orthorhombic Sc₄Bi₃Te (Cmmm) was studied in DFT (PBEsol), where its lattice parameter along the a axis equals 8.349 Å, its lattice constant b equals 11.81 Å, its c-axis lattice parameter equals 4.175 Å, its ρ equals 7.539 g/cm3 and its average nearest-neighbour interatomic distance equals 2.950 Å.